Computed values

formula, space group, system, functional, remark, result, expt.
isolated neutral He–Sc diatomic system, -, "most stable electronic state found, E = 0 for the dissociated atoms", scalar-relativistic PBE0, not checked against measurements, interaction energy at a separation of 0.25 Å 699.6 eV; interaction energy at a separation of 0.3 Å 479.2 eV; interaction energy at a separation of 0.35 Å 335.7 eV; interaction energy at a separation of 0.4 Å 240.2 eV; interaction energy at a separation of 0.45 Å 175.6 eV; interaction energy at a separation of 0.5 Å 131.4 eV, -
bare Ru(0001), -, "reaction [C4H9S]* + Ru(dmpd)2 → dmpd* + [C4H9S]Ru(dmpd) (Ru(dmpd)2 = bis(2,4-dimethylpentadienyl)ruthenium) at a full inhibitor layer of butanethiol (bound by BuSH → C4H9S* + ½ H2; 5.7 per nm²), less one molecule per cell,, 1.57 nm² cell, gas at 10 Pa", transition-state theory on rev-vdW-DF2//r2SCAN+rVV10, "not checked against measurements; from a constrained structure, not a true saddle; with estimated vibrations", "lg(k/s⁻¹) for the reaction starting from the adsorbed state, 250 °C -48.4", -
clean Mo(110), -, "inhibitor layer of diethyl sulfide (bound by Et2S → C2H5S* + C2H5*), surface cell area 1.54 nm²", optB88-vdW//r2SCAN+rVV10, r2SCAN+rVV10 missed its lab check on layers' densities and losses, reaction energy per newly adsorbed molecule as the surface density rises from 0 to 0.7 molecules/nm² -3.40 eV; reaction energy per newly adsorbed molecule as the surface density rises from 0.7 to 1.3 molecules/nm² -3.29 eV; reaction energy per newly adsorbed molecule as the surface density rises from 1.3 to 2 molecules/nm² -3.04 eV; reaction energy per newly adsorbed molecule as the surface density rises from 2 to 2.6 molecules/nm² -2.73 eV; reaction energy per newly adsorbed molecule as the surface density rises from 2.6 to 3.3 molecules/nm² -1.01 eV, -
Ce-doped polar orthorhombic HfO₂ (Pca2₁) with Ce on 6.25% of cation sites, -, "(111)-oriented film, ε = -2% (biaxial), one Hf₃₀Ce₂O₆₄ special quasirandom structure, monodomain, x1 along the long cell axis, x3 along P referenced to fluorite", r²SCAN, not checked against measurements, "substrate-clamped piezoelectric constant d33,f in the out-of-plane direction -3.52 pm/V", -
Ge, Fd-3m, "coherent (111) twin boundary, ε∥ = −2% (biaxial, in-plane, tension positive), repeat distance 36 Å", TASK on r2SCAN geometries, not checked against measurements; a shift away from the gap comes only from the repetition, theoretical BGN -0.038 eV; ΔEv relative to the perfect crystal 0.018 eV; conduction band minimum relative to that of the pristine bulk 0.056 eV, -
Ni(CH2CHCH2)Cp adsorbed on Si-terminated NiSi2(111), -, -, r2SCAN+rVV10//rev-vdW-DF2, the same calculation in rev-vdW-DF2 missed its lab check on binding energies, harmonic Gibbs free energy of adsorption at 10 Pa and 200 °C -0.52 eV; harmonic Gibbs free energy of adsorption at 10 Pa and 300 °C -0.24 eV; harmonic Gibbs free energy of adsorption at 10 Pa and 400 °C 0.05 eV, -
surface step Ta(CH₃)₃Cl₂* + AlH(CH₃)₂* → Ta(CH₃)₃Cl* + AlH(CH₃)₂Cl* on the aluminum-terminated (110) face of Al₃Ta, -, -, harmonic transition-state theory on r2SCAN+rVV10//rev-vdW-DF2, the same calculation in rev-vdW-DF2 missed its lab check on barriers; DFT didn't follow the whole path, "log10 of the site-normalized backward rate constant in s⁻¹ at unit coverages, 300 °C -6.6", -
sphalerite (ZnS), -, "V_Zn, lowest-energy configuration for each charge state", r²SCAN, not checked against measurements, "defect relaxation volume for q = 0 0.6 Å3; lowest (most negative or least positive) strain derivative of the formation energy among defect orientations, (001) biaxial tension, q = 0 -39 meV/%; maximum dE_f/dε over defect orientations for biaxial tensile strain in the (001) plane, charge state 0 71 meV/%; strain derivative of the defect formation energy for uniaxial stress along [110] (tensile strain positive), charge state 0, minimum over defect orientations -20 meV/%; strain derivative of the defect formation energy for uniaxial stress along [110] (tensile strain positive), charge state 0, maximum over defect orientations 65 meV/%", -
HfBr₄ on an otherwise clean Cu(111) surface, -, "intact molecule, surface coverage 1.14 nm^-2", r2SCAN+rVV10, -, slab deformation energy 0.26 eV; deformation energy of the adsorbate 2.64 eV; interaction energy of the strained adsorbate and surface in the distortion/interaction analysis -4.67 eV; non-local dispersion part of the adsorption energy -0.86 eV; change in zero-point energy upon adsorption 0.00 eV; harmonic wavenumber of the highest-frequency adsorbate mode 202 1/cm, -
amorphous Ga-Zn oxide (Ga:Zn = 1:5), -, "O atom (bonded to 4 Zn; 3.06 Å from the defect) at an O vacancy holding one H (charge +1; as H on metal; the missing O was bonded to 4 Zn; nearest metals Zn at 1.7 Å, Zn at 2.1 Å, Zn at 2.8 Å, Zn at 3.2 Å and Zn at 3.6 Å)", HSE06 on r2SCAN geometries, such values missed their lab check; a learned potential made the glass; includes a lasting rearrangement of the glass, nuclear quadrupole coupling constant C_Q of ¹⁷O -3.01 MHz, -
gas-phase reaction CH3C(CH2)OH → CH2CCH2 + H2O, -, -, r2SCAN+rVV10//PBE0-D3(BJ), not checked against measurements, 298 K enthalpy of reaction 127.9 kJ mol⁻¹, -
MoN, Pnma, -, optB86b-vdW on r2SCAN geometries, -, formation enthalpy -0.59 eV per atom, "MoN (phase not stated): formation enthalpy -70 kJ/mol, or -0.363 eV/atom"
an adlayer of Cp on Al/Ni-terminated NiAl(110), -, 0.94 nm² cell, optB88-vdW//rev-vdW-DF2, "not checked against measurements; a forced packing, past saturation", "integral formation energy per adsorbate at 6.4 nm⁻², CH₄(g)/H₂(g) references 6.84 eV", -
the transition state of the gas-phase oxidative addition Rh(acac) + N2H4 → Rh(acac)(NH2)2, -, triplet path; acac: acetylacetonate, ωB97X-D3(BJ), -, imag. freq. (abs. value) 979 1/cm; sum of Hirshfeld charges on the atoms of the first reactant -0.10 e; fragment spin population of reactant 1 1.47, -
oxygen-deficient Sc-doped rutile TiO₂ (2 Ti-site Sc and 1 O vacancy in 8 f.u.), -, "most stable configuration found, (110)-oriented film coherently strained on SnO₂, Cm symmetry, ideal rutile axes with a ≤ b", LDA, the same calculation in PBEsol on the r2SCAN+rVV10 structure missed its lab check; for one orientation of the dopants, optical dielectric constant along the a axis 5.78; ε∞ along b 5.81; ε∞ along c 6.50, -
amorphous oxide of In and Zn in the atomic ratio 1:3, -, "O atom (neighbours Zn at 1.97 Å (which has 5 O), Zn at 2.00 Å (4 O), In at 2.13 Å (5 O), In at 2.16 Å (6 O); 2.56 Å from the defect) at interstitial H (charge -1; as H on metal; nearest metals In at 2.0 Å, In at 2.1 Å, Zn at 2.4 Å, Zn at 2.6 Å and Zn at 2.7 Å)", LAK ΔSCF on r2SCAN geometries, "not checked against measurements; a learned potential made the glass; usually not the lowest form at this charge; without the cell's charged background, about 0.2 eV higher per unit of positive charge", ΔEB(O 1s) with respect to the pristine-film O average -0.03 eV, -
4H-SiC, P63mc, "Cl on C's site next to a vacancy of Si, 4H polytype, charge 0, spin 1/2, on the hexagonal site of C and the quasi-cubic site of Si, about C1 symmetry, nucleus: Si with 4 C at 1.84 to 1.90 Å, 1.84 Å from the atom with the most spin, the higher in isotropic coupling's size of 2 such", PBEsol on HSE06 geometries, -, spin density integrated over the atom's Voronoi cell 0.006 electrons, -
reduced-density amorphous InGaZnO₄ (ρ = 5.24 g cm⁻³), -, "O atom (bonded to 3 In and 1 Zn; 2.74 Å from the defect) at an O vacancy holding one H (charge -1; as H on metal; the missing O was bonded to 2 In and 2 Zn; nearest metals In at 1.7 Å, Zn at 1.8 Å, In at 2.1 Å, Zn at 2.3 Å and Ga at 3.4 Å)", HSE06 on r2SCAN geometries, "such values missed their lab check; a learned potential made the glass; it may ionize in a larger cell; metals trap two of the electrons, and in HSE06 such forms are almost never as stable as charge +1", nuclear quadrupole coupling constant C_Q of ¹⁷O 1.92 MHz, -
"La,W-codoped polar orthorhombic ZrO₂ (Pca2₁) with 6.25% La and 3.12% W on the cation sites", -, "no applied stress, random alloy modelled by one Zr₂₉La₂WO₆₄ SQS, single-domain, axis convention: 1 the longest axis, 3 parallel to P on the fluorite-referenced branch", r²SCAN, not checked against measurements, "piezoelectric strain coefficient d33 -2.1 pm/V; piezoelectric strain coefficient d31 -7.3 pm/V; piezoelectric strain coefficient d32 -3.0 pm/V; piezoelectric strain coefficient d15 -6.0 pm/V; piezoelectric strain coefficient d24 9.2 pm/V; substrate-clamped piezoelectric response d33,f along c -4.78 pm/V", -
amorphous oxide of Ga and Zn in the atomic ratio 1:1, -, "Zn atom (neighbours O at 1.97, 1.98 and 2.06 Å; H at 1.65 Å; nearest metal Ga at 2.93 Å; 1.65 Å from the defect) at interstitial H (charge -1; as H on metal; nearest metals Zn at 1.7 Å, Zn at 1.9 Å, Ga at 2.4 Å, Ga at 3.2 Å and Zn at 3.3 Å)", r²SCAN, such values missed their lab check; a learned potential made the glass; usually not the lowest form at this charge, ⁶⁷Zn NQCC (C_Q) 25.6 MHz; quadrupole asymmetry parameter η 0.28, -
"methyl-terminated amorphous SiO₂ with residual OH (2.8 Si-CH₃ and 1.4 OH per nm²), a model of SiOCH", -, "Si3H8 adsorbed, surface cell area 1.45 nm²", r2SCAN+rVV10, one patch of a glass that a learned potential made; the slab may have a lower form, d_min(H_mol–H_surf) 1.96 angstrom, -
adsorbed gold cluster of 6 atoms on clean GaN(10-10), -, "lowest-energy structure found, unreacted with the surface", GGA-PBEsol, "the same calculation in r2SCAN+rVV10 missed its lab check; a larger cell may hold a lower, longer shape", per-atom dissociation energy of the supported cluster into isolated adatoms 0.93 eV; detachment energy of one atom to an isolated adatom 1.09 eV; formation energy per atom relative to the bulk metal 0.69 eV; average energy per atom needed to remove all atoms of the cluster from the surface to vacuum as free atoms 3.04 eV; energy to split into supported clusters of 4 and 2 atoms 0.70 eV; energy to split into supported clusters of 3 and 3 atoms 1.44 eV, -
formation of the O⁺/RuF₄⁻ ion pair in electron collisions with free RuOF₄ molecules, -, -, r2SCAN-D4//ωB97X-D3(BJ), not checked against measurements, 0 K thermochemical threshold energy 13.46 eV, -
six-coordinated surface site of ScF₃(100), -, "reaction Sc* + 3 F* + 2 Sn(acac)2(g) → Sc vacancy + ScF(acac)2(g) + 2 SnF(acac)(g) at a top Sc atom (originally bonded to 6 F), 1.62 nm² supercell", HSE06-D3(BJ)//r2SCAN+rVV10, r2SCAN+rVV10 missed its lab check on which materials etch; includes a rearrangement of the surface; the vacancy's form may be peculiar to r2SCAN+rVV10, total reaction energy per atom removed 3.38 eV, -
interstitial Rh in amorphous Ni₆₀Nb₄₀, -, "largest-void insertion with ionic relaxation, mean of the per-site values", PBEsol on r2SCAN geometries, not checked against measurements; a learned potential made the glass; other atoms move most in some hops, "E_sol at the saddle point of the easiest hop, referenced to bulk Rh 1.12 eV", -
La7Pd3, P63mc, r2SCAN structure, PBEsol + Boltzmann transport with a constant mean free path, not checked against measurements, "orbital contribution to the transverse MR ratio (3-axis avg., B·λ = 100 T·nm) 4.8 %; orbital contribution to the transverse MR ratio (3-axis avg., B·λ = 1000 T·nm) 130 %; longitudinal orbital MR ratio [ρ(B) − ρ(0)]/ρ(0) at Bℓ = 100 T nm, three-axis mean 2.4 %; longitudinal orbital MR ratio [ρ(B) − ρ(0)]/ρ(0) at Bℓ = 1000 T nm, three-axis mean 41 %", -
"amorphous Al2O3 with 7.2 OH per nm², carrying the product of MoCl5 → MoCl4* + Cl* (with one of the surface's O pulled off it and onto the Mo in the product's settled form, so that the unit has no bond to the surface)", -, "reaction MoOCl4* + H2 → MoHOCl3* + HCl, 1.11 nm² cell", HSE06-D3(BJ)//r2SCAN+rVV10, not checked against measurements; one patch of a glass that a learned potential made; the precursor's own reaction is doubtful; the slab has a lower form, "reaction barrier from the adsorbed state 1.04 eV; saddle-point energy relative to the isolated reactants 0.96 eV; final-state energy with products adsorbed, relative to reactants at infinite separation 0.72 eV; reaction energy between isolated reactants and isolated products 1.20 eV; gaseous product desorption energy 0.48 eV", -
NbAl3, I4/mmm, "cleavage on the (001) plane, D022 structure", r²SCAN, this method missed its lab check; may depend on the slab's thickness; leaves out plastic flow and lattice trapping, minimum Griffith mode-I fracture toughness over crack-front directions 1.12 MPa m^0.5; Griffith fracture toughness K_Ic (max. over crack front orientations) 1.13 MPa m^0.5, -
P21/c monoclinic phase of ZrO₂ with Tm dopants at 12.5% of cation sites and charge-neutralizing O vacancies at 3.12% of sites, -, "stress-free, Zr₂₈Tm₄O₆₂ SQS supercell, one configuration", r2SCAN+rVV10, -, effective number of nearest neighbors of Tm 6.8; average first-shell bond length of Tm 2.256 angstrom; effective number of nearest neighbors of Zr 6.4; average first-shell bond length of Zr 2.132 angstrom; effective number of nearest neighbors of O 3.4; average first-shell bond length of O 2.145 angstrom, -
amorphous In-Ga-Zn-O (In:Ga:Zn = 2:1:2), -, "O atom (neighbours In at 2.09 Å (which has 5 O), In at 2.12 Å (4 O), In at 2.23 Å (6 O), In at 2.47 Å (7 O); 2.52 Å from the defect) at an O vacancy (charge 0; the missing O was bonded to 3 In; nearest metals In at 1.8 Å, In at 1.9 Å, In at 2.5 Å, In at 3.2 Å and Zn at 3.5 Å), 1 eV broadening, energies calibrated against the measured ZnO peak", r2SCAN with a full core hole, such values missed their lab check; a learned potential made the glass, "leading-edge position of the O K-edge XAS at σ_abs = 0.25 Mb 531.30 eV; intensity-weighted mean energy of the O K-edge absorption (528–548 eV) 538.23 eV; E_peak (O K-edge XAS, peak 1 of 3) 533.6 eV; energy position of oxygen K-edge XANES peak 2 of 3 538.8 eV; E_peak (O K-edge absorption, peak 3 of 3) 543.4 eV", -
amorphous In-Ga-Zn-O (In:Ga:Zn = 1:3:2), -, O atom (of those within 4 Å) whose 1s level changes most at an O vacancy (charge +2), r2SCAN ΔSCF, "not checked against measurements; a learned potential made the glass; without the cell's charged background, about 0.2 eV higher per unit of positive charge; some sites include a lasting rearrangement of the glass", "O 1s core-level shift (CLS) averaged over 19 sites and referenced to the mean O binding energy in the defect-free film 0.32 eV; shift in O 1s core-electron binding energy (ΔCEBE) from the O average of the film without defects, minimum of 19 sites -0.66 eV; O 1s core-level binding energy shift relative to the O average in the defect-free film (maximum over 19 sites) 0.90 eV; O 1s core-level binding energy shift relative to the O average in the defect-free film, averaged over the 5 sites bonded to 2 Ga and 1 Zn -0.02 eV; average O 1s binding energy shift of the 3 O atoms coordinated by 3 Ga, with respect to the O average in the defect-free film 0.44 eV; O 1s core-level binding energy shift relative to the O average in the defect-free film, averaged over the 3 sites bonded to 1 In and 2 Ga 0.50 eV", -
a-HfO₂ (6.7 OH/nm²), -, "reaction [C5H7O2]* + Hf(OtBu)4 → OtBu* + [C5H7O2]Hf(OtBu)3* (Hf(OtBu)4 = tetrakis(tert-butoxo)hafnium) at a full inhibitor layer of acetylacetone (enol) (bound by Hacac + OH* → C5H7O2* + H2O; 3.3 per nm²), surface cell area 1.19 nm²", optB88-vdW//r2SCAN+rVV10, not checked against measurements; a higher saddle may lie on the way; an unconfirmed saddle; crowded by its periodic images; one patch of a glass that a learned potential made, reaction barrier from the adsorbed state 3.56 eV, -